bare m-HfO2(001) + 5.7 HBr(ads)/nm² in a rearranged geometry, 1.05 nm² cell by r²SCAN+rVV10 (remark: a rebuilt layer, which a real surface needn't reach; from a provisional projection) => average ICOHP of uncleaved hafnium–oxygen back bonds before the surface is modified (raised surface Hf with 3 added Br attached) -6.49 eV, average ICOHP of the intact Hf–O back bonds after modification for a lifted surface Hf atom bonded to 3 added Br -4.13 eV
initially bare (110) surface of rutile TiO2 after exchanging 5.2 oxygen atoms per square nanometer for 2 fluorine atoms apiece, 1.15 nm² cell by r²SCAN+rVV10 (remark: from a provisional projection; sensitive to the slab's thickness) => initial mean ICOHP of intact Ti–O backbonds, surface Ti later bonded to 1 added F -4.30 eV, average Ti-O back-bond ICOHP after surface modification (unbroken bonds, surface Ti with 1 added F) -4.19 eV
HCl-adsorbed rutile SnO2(110) (surface density 4.7 HCl nm⁻², no preadsorbed species), 1.29 nm² cell by r²SCAN+rVV10 (remark: from a provisional projection; sensitive to the slab's thickness) => initial mean ICOHP of intact Sn–O backbonds, surface Sn later bonded to 1 added Cl -5.00 eV, average Sn-O back-bond ICOHP after surface modification (unbroken bonds, surface Sn with 1 added Cl) -4.49 eV
initially clean amorphous Al2O3 with 0.9 O atoms per nm² each replaced by 2 F, 1.11 nm² cell by r²SCAN+rVV10 (remark: a rebuilt layer, which a real surface needn't reach; from a provisional projection; one patch of a glass that a learned potential made; the slab may be too thin) => initial mean ICOHP of intact Al–O backbonds, surface Al later bonded to 1 added F -5.39 eV, average Al-O back-bond ICOHP after surface modification (unbroken bonds, surface Al with 1 added F) -5.68 eV
rearranged configuration of the OH-covered amorphous InGaZnO4 surface after exchange of 1.7 OH groups per nm² for F, 1.16 nm² cell by r²SCAN+rVV10 (remark: from a provisional projection; one patch of a glass that a learned potential made) => initial mean ICOHP of intact In–O backbonds, surface In later bonded to 1 added F -3.20 eV, average In-O back-bond ICOHP after surface modification (unbroken bonds, surface In with 1 added F) -3.15 eV
structurally rearranged fluorine-bearing amorphous SiO2 with 0.7 oxygen atoms per square nanometer each replaced by 2 F, 1.45 nm² cell by r²SCAN+rVV10 (remark: from a provisional projection; one patch of a glass that a learned potential made) => initial mean ICOHP of intact Si–O backbonds, surface Si later bonded to 1 added F -8.97 eV, average Si-O back-bond ICOHP after surface modification (unbroken bonds, surface Si with 1 added F) -9.14 eV
TiN(111), with a full layer of O in the places of the next N, after adsorbing 12.9 Cl per nm², 0.93 nm² cell by r²SCAN+rVV10 (remark: a rebuilt layer, which a real surface needn't reach; from a provisional projection) => average ICOHP of uncleaved titanium–oxygen back bonds before the surface is modified (raised surface Ti with 1 added Cl attached) -4.22 eV, average ICOHP of the intact Ti–O back bonds after modification for a lifted surface Ti atom bonded to 1 added Cl -4.79 eV
initially clean m-ZrO2(-111) with an adsorbed HCl density of 3.0 × 10¹⁴ cm⁻², 1.33 nm² cell by r²SCAN+rVV10 (remark: from a provisional projection) => initial mean ICOHP of intact Zr–O backbonds, surface Zr later bonded to 1 added Cl -4.39 eV, average Zr-O back-bond ICOHP after surface modification (unbroken bonds, surface Zr with 1 added Cl) -4.09 eV
initially clean bixbyite Y2O3(111) with 1.5 O atoms per nm² each replaced by 2 Cl, 1.94 nm² cell by r²SCAN+rVV10 (remark: from a provisional projection) => initial mean ICOHP of intact Y–O backbonds, surface Y later bonded to 1 added Cl -3.77 eV, average Y-O back-bond ICOHP after surface modification (unbroken bonds, surface Y with 1 added Cl) -3.71 eV
initially bare bixbyite In2O3(111), after replacing 3.4 O per nm² by S, 1.78 nm² cell by r²SCAN+rVV10 (remark: from a provisional projection) => initial mean ICOHP of intact In–O backbonds, surface In later bonded to 1 added S -3.51 eV, average In-O back-bond ICOHP after surface modification (unbroken bonds, surface In with 1 added S) -3.52 eV
hydroxylated β-Ga2O3(010), with 5.8 terminal OH and 5.8 bridging OH per nm², after replacing 8.7 OH per nm² by F, 1.37 nm² cell by r²SCAN+rVV10 (remark: a rebuilt layer, which a real surface needn't reach; from a provisional projection) => initial mean ICOHP of intact Ga–O backbonds, surface Ga later bonded to 2 added F -4.82 eV, average Ga-O back-bond ICOHP after surface modification (unbroken bonds, surface Ga with 2 added F) -4.77 eV
(10-10) surface of wurtzite ZnO with 8.9 HF per nm² adsorbed on the bare surface, 1.34 nm² cell by r²SCAN+rVV10 (remark: a rebuilt layer, which a real surface needn't reach; from a provisional projection) => initial mean ICOHP of intact Zn–O backbonds, surface Zn later bonded to 2 added F -1.75 eV, average Zn-O back-bond ICOHP after surface modification (unbroken bonds, surface Zn with 2 added F) -2.11 eV